{"compound": "tetragonal Pd2AgCu3", "space_group": "P4/mmm", "method": "PBEsol", "ΔH_f [eV atom⁻¹]": -0.06}